compound & symmetry & system & method & remark & result \\
\hline
cubic germanium & Fd-3m, no. 227 & Mn substituting for Ge at the Lomer dislocation, Burgers vector 1/2⟨110⟩, line along ⟨110⟩, glide plane (001), core structure: 5/7 ring, one defect per 16.1 Å of line & HSE06 on r2SCAN geometries & not checked against measurements; an electronic state is unsure; the crystal between the cell's cores is strongly sheared & most stable charge state at the dislocation core with the Fermi level 12% of the way up the gap -2 e; ground-state charge of the defect in bulk material away from the dislocation, Fermi level 12% of the gap above the valence band edge 0.00 e; charge transition level ε(+1/0) in the bulk, relative to the VBM 0.00 eV; charge transition level ε(0/-1) in the bulk, relative to the VBM 0.16 eV; charge transition level ε(-1/-2) in the bulk, relative to the VBM 0.33 eV \\
SiC & P63mc & F on C's site at the C core of the basal 90° Shockley partial, 4H polytype, Burgers vector 1/3⟨1-100⟩, line along ⟨11-20⟩, glide plane (0001), core structure: glide set, with the single-period reconstruction, one defect per 12.3 Å of line & HSE06 on r2SCAN geometries & not checked against measurements & stable q (core site, E$_{F}$ − E$_{V}$ = E$_{g}$/2) 1 e; thermodynamically stable defect charge state in bulk, midgap Fermi level 1 e \\
cubic elemental silicon & Fd-3m, no. 227 & interstitial palladium atom at a 90° Shockley partial dislocation, Burgers vector 1/6⟨112⟩, line along ⟨110⟩, glide plane (111), core structure: glide set, with the double-period reconstruction, one defect per 15.4 Å of line & HSE06 on r2SCAN geometries & not checked against measurements & stable q (core site, E$_{F}$ − E$_{V}$ = E$_{g}$/2) 0.00 e; thermodynamically stable defect charge state in bulk, midgap Fermi level 0.00 e \\
single interstitial Co atom in a-Ga$_{2}$O$_{3}$ & - & Fermi level in the centre of the gap & r2SCAN & not checked against measurements; a learned potential made the glass & most stable charge state 2 e \\
single interstitial Ir atom in a-Si$_{2}$N$_{2}$O & - & Fermi level in the centre of the gap & r2SCAN & not checked against measurements; a learned potential made the glass; no lower charge was tried; the guest binds to a flaw of the glass in some cells & most stable charge state -1 e \\
GaP & F-43m & Ni on Ga's site at the P core of the 90° Shockley partial, Burgers vector 1/6⟨112⟩, line along ⟨110⟩, glide plane (111), core structure: glide set, with the double-period reconstruction, one defect per 15.4 Å of line & HSE06 on r2SCAN geometries & not checked against measurements & stable q (core site, E$_{F}$ − E$_{V}$ = E$_{g}$/2) -2 e; thermodynamically stable defect charge state in bulk, midgap Fermi level -1 e; charge transition level ε(0/-1) in the bulk, relative to the VBM 0.38 eV; charge transition level ε(-1/-2) in the bulk, relative to the VBM 1.64 eV \\
single interstitial In atom in a-Y$_{2}$O$_{3}$ & - & Fermi level in the centre of the gap & DD-PBE0 on r2SCAN geometries & not checked against measurements; a learned potential made the glass & most stable charge state 3 e \\
single interstitial Sn atom in a-Si$_{2}$N$_{2}$O & - & Fermi level in the centre of the gap & r2SCAN & not checked against measurements; a learned potential made the glass; no lower charge was tried; the guest binds to a flaw of the glass in some cells & most stable charge state 0.00 e \\